Simulation summary

LuTlTe$_{2}$ (R-3m, No. 166) | TPSS (remark: doubtful: it includes the strain energy of another functional's geometry) | formation energy -1.0 eV per atom